First-principles data

Task: estimate the GGA-PBEsol result for a neutral C vacancy in ZrNbC2 in R-3m (28-atom cell).
Answer: average outward breathing displacement of the defect's nearest neighbours 0.088 Å and max. displacement of host atoms 0.114 Å

Q: What does r²SCAN give for a neutral Sn-on-Pt antisite defect in CdLiPtSn in F-43m, #216 (supercell of 32 atoms)?
A: The average outward breathing displacement of the defect's nearest neighbours is 0.149 Å and the max. displacement of host atoms is 0.279 Å.

Task: estimate the GGA-PBEsol result for a neutral Cd-on-Ga antisite defect in ordered Cd0.5Zn0.5Ga2O4 in F-43m, #216 (supercell of 28 atoms).
Answer: average outward breathing displacement of the defect's nearest neighbours 0.185 Å and max. displacement of host atoms 0.232 Å

Q: What does GGA-PBE give for a neutral missing In atom in In3NaP4Sr in P-43m, #215 (supercell of 36 atoms)?
A: The average outward breathing displacement of the defect's nearest neighbours is 0.689 Å and the max. displacement of host atoms is 0.831 Å.